Formula	Symmetry	Method	ΔH_f [eV per atom]
K2HfSeS2	Cmcm	r2SCAN+rVV10	-1.68
C8H8O2S2	P-1	r2SCAN+rVV10	-0.17
CrNiPt2	Pmmm	r²SCAN	-0.29
La6PaO12	R-3	r²SCAN	-3.67
CrSiO2	P2/c	r2SCAN+U	-1.73
Sc6SnSb5	C2/m	r2SCAN+rVV10	-1.02
NaAg3F6	Amm2	r²SCAN	-1.58
HfTiZn	P4/mmm	r²SCAN	-0.17
Tl3Ce3NpSe8	R-3m	r2SCAN+rVV10	-1.56
LaPd4Bi	F-43m	r²SCAN	-0.56
Pa2OsSi2	Immm	r²SCAN	-0.66
YMg3Pd2	P6/mmm	r²SCAN	-0.54
Mg2Rh5Si2As	P4/mbm	r²SCAN	-0.71
Mg11Rh4In9	Cmmm	r²SCAN	-0.30
K3Cd2Cl2F5	I4/mmm	r²SCAN	-2.50
Y3NbPd12	P4/mmm	r²SCAN	-0.78
Mg2Au3Ga2	C2/m	r²SCAN	-0.36
Li2TaNbS4	P-6m2	r²SCAN	-1.48
SrAuGa6	P4/mmm	r²SCAN	-0.39
CaBi2(O2)(PO4)2	Fdd2	r²SCAN	-2.06
Ba5YS6	C2/m	r2SCAN+rVV10	-2.40
Mn3Fe5O12	P1	r2SCAN+U	-1.79
Fe2CoGaC	C2/m	r²SCAN	0.05
VRhPt2	P4/mmm	r²SCAN	-0.50
LaTiTeO6	P-31c	r²SCAN	-2.55
Mg2Ag	P-62m	r²SCAN	-0.14
Zr2Ti3S2	C2/m	r²SCAN	-1.03
Ti5Pd5Pt2	C2/m	r²SCAN	-0.66
ScMn2Si2	Pbcm	r²SCAN	-0.53
NaCd4As3	R-3m	r²SCAN	-0.31
BaAu4Zn6	P-6m2	r²SCAN	-0.36
SrPtAuSb2	P21/m	r²SCAN	-0.77